Q: What does LDA give for a neutral O vacancy (site 2 of 4) in HfZrO4 (HZO) (space group #7) (24-atom cell, from the pure elements)?
A: The energy of formation is 6.84 eV.

Task: estimate the PBE0@PBE result for the (0001) surface of β-Si3N4 (space group P63/m) (5.9 Å film).
Answer: calculated E_g^dir 4.312 eV
Measurements on bulk Si3N4 (γ, spinel, Fd-3m) find a band gap of 5.05 eV (direct).